Simulation summary

Q: What does DFT-HSE06 give for Cs5As6F (space group P-6m2)?
A: The theoretical E_g is 1.23 eV.

Q: What does r2SCAN+rVV10 give for Ba3PdO4 (space group Pnma)?
A: The theoretical E_g is 2.28 eV.

Task: estimate the DFT-HSE06 result for KCaSiS3 (space group C2/m).
Answer: theoretical E_g 3.72 eV

Q: What does DFT-HSE06 give for PtGeTe (space group P2_13, No. 198)?
A: The theoretical E_g is 0.52 eV.

Task: estimate the GW (G0W0@r2SCAN) result for the lithium scandium sulfide LiScS2 (space group P3m1, No. 156).
Answer: theoretical E_g 3.62 eV

Task: estimate the DFT-HSE06 result for the strontium ruthenium oxide Sr4RuO6 (space group R-3c, No. 167).
Answer: theoretical E_g 1.94 eV

Q: What does DFT-r2SCAN give for CsSbTeO6 (space group Imma, No. 74)?
A: The theoretical E_g is 1.61 eV.

Task: estimate the DD-RSH-CAM with spin-orbit coupling result for the barium scandium oxide Ba2Sc2O5 (space group Pbam, No. 55).
Answer: theoretical E_g 5.43 eV

Task: estimate the DFT-HSE06 result for the lithium beryllium silicide Li2BeSi5 (space group P2_12_12_1, No. 19).
Answer: theoretical E_g 0.48 eV